Crystal & Symmetry & Case & Functional & Volume [Å³/atom] \\
\hline
monoclinic V2AgScO7 & #5 & -2.4% uniaxial strain along [100] & HSE06 & 13.8 \\